Calculated properties

Q: What does RPBE//rev-vdW-DF2 give for HCOOH on Rh(211) in the presence of preadsorbed EtCp (1.7 ligands/nm²) (slab cell with a surface area of 1.78 nm²) (remark: the same calculation in rev-vdW-DF2 missed its lab check on clean surfaces)?
A: The surface binding energy of the adsorbate, E_b (negative if bound) is -0.25 eV.

Q: What does rev-vdW-DF2 give for AlH(CH3)2 adsorbed on Al-terminated Al3Ta(110) precovered with 7.2 Br per nm² (1.4 nm² cell) (remark: this method missed its lab check on clean surfaces; the surface itself rearranges; the layer rearranges into a lower form than its reference; may include a further rebuilding of the surface)?
A: The surface binding energy of the adsorbate, E_b (negative if bound) is -1.10 eV.

Q: What does rev-vdW-DF2 give for the AlH(CH₃)₂ adsorbate on the Al₃Sc(111) slab with mixed Al–Sc termination and a pre-existing Br adlayer of 8.6 atoms/nm² (slab cell with a surface area of 1.16 nm²) (remark: this method missed its lab check on clean surfaces)?
A: The surface binding energy of the adsorbate, E_b (negative if bound) is -0.80 eV.

Task: estimate the RPBE//rev-vdW-DF2 result for SiH3Cl adsorbed on Si-terminated CoSi2(111) precovered with 5.4 Co per nm² (1.12 nm² cell) (remark: the same calculation in rev-vdW-DF2 missed its lab check on clean surfaces; an adsorbed state may be short-lived; it may split as it lands).
Answer: surface binding energy of the adsorbate, E_b (negative if bound) -1.42 eV

Task: estimate the rev-vdW-DF2//r²SCAN+rVV10 result for ClF₃ adsorbate on Si(111) with a complete Si–Cl termination layer (molecular adsorbate, areal density 0.87 nm⁻²) (remark: not checked against measurements; at best metastable, as a reacted form is lower in r2SCAN+rVV10).
Answer: adsorption energy, negative when adsorption is favourable -0.20 eV

Q: What does r²SCAN+rVV10//rev-vdW-DF2 give for SiI₂ on nickel-terminated δ-Ni₂Si(100) (axes b < a < c) with a pre-existing silicon coverage of 13.4 atoms per nm² (slab cell with a surface area of 1.05 nm²) (remark: the same calculation in rev-vdW-DF2 missed its lab check on clean surfaces; the surface itself rearranges)?
A: The surface binding energy of the adsorbate, E_b (negative if bound) is -2.71 eV.

Q: What does r²SCAN+rVV10//rev-vdW-DF2 give for an adsorbed Cl atom on Si-terminated tetragonal WSi₂(112) in the presence of preadsorbed O (12.1 atoms nm⁻²) (slab cell with a surface area of 1.24 nm²) (remark: the same calculation in rev-vdW-DF2 missed its lab check on clean surfaces; the surface itself rearranges; the layer rearranges into a higher form than its reference, and a lower one may exist; may include a further rebuilding of the surface)?
A: The surface binding energy of the adsorbate, E_b (negative if bound) is -3.74 eV and the change in adsorption energy relative to the clean surface (positive = weaker binding) is 0.19 eV.

Task: estimate the RPBE//rev-vdW-DF2 result for Cu(P(CH3)3)(acac) adsorbed on Al-terminated θ-CuAl2(001) precovered with 2.7 CH3CH(CH2)CH3 per nm² (1.83 nm² cell, acac: acetylacetonate) (remark: the same calculation in rev-vdW-DF2 missed its lab check on clean surfaces; the surface itself rearranges; a bond is so stretched that an adsorbate may be little more than its pieces; the layer rearranges into a higher form than its reference, and a lower one may exist; an adsorbed state may be short-lived; it may split as it lands; the search may have missed a lower arrangement of the layer).
Answer: surface binding energy of the adsorbate, E_b (negative if bound) -0.15 eV and change in adsorption energy relative to the clean surface (positive = weaker binding) 1.61 eV